Calculated properties

Formula, Symmetry, System, Functional, Remark, Result, observed
orthorhombic HfTaNb2C4 (hafnium tantalum niobium carbide), Cmmm, -, r²SCAN, -, density of states within about 0.4 eV of the Fermi level 0.306 states/eV per atom, -
monoclinic PtS3Se3Sn2, Cm, "ultrathin sheet, 1-layer-thick film", HSEsol, -, calculated smallest direct gap 1.795 eV, -
tetragonal AsBr3CaSr2, P4/mmm, -, LAK, -, volume 33.9 Å³/atom, -
tetragonal Cu2ZnSnS4 (copper zinc tin sulfide), I-42m, -, PBEsol, -, lattice constant a 5.374 Å; lattice constant c 10.76 Å, "a = 5.427, c = 10.848 Å (kesterite, powder, X-ray diffraction)"
Cr2SSi2Te5, -, ultrathin sheet, WC, doubtful: it includes the strain energy of another functional's geometry, formation energy -0.18 eV/atom, -
fluorite-type Cl2Sr, Fm-3m, -, r²SCAN, -, lattice constant a 6.994 Å, a = 6.98 Å (C1 (fluorite or antifluorite type))
Cd3HgCl5Br3, Cm, -, HSE06@PBE, -, calculated band gap 3.52 eV, -
orthorhombic FeNiB (iron nickel boride), Ima2, "(010) facet, 10.0 Å thick", PW91, -, magnetic moment 0.74 μB/atom, -